Simulation summary

Crystal	Symmetry	Case	Method	Remark	Energy per atom relative to the bulk crystal at 0 K [eV per atom]	Energy relative to bulk, normalised to the nominal surface area (T = 0 K) [J/m^2]
RhAl (rhodium aluminide)	Pm-3m	unsupported nanowire of diameter 0.95 nm with its axis along [100], made, 16 atoms/cell, cell formula Al₈Rh₈	RPBE on rescaled r2SCAN geometries	not checked against measurements	0.686	1.92
CoSi2	Fm-3m	free-standing 1.88 nm thick (110) film, 10 atomic layers	PBEsol on rescaled r2SCAN geometries	not checked against measurements	0.164	1.97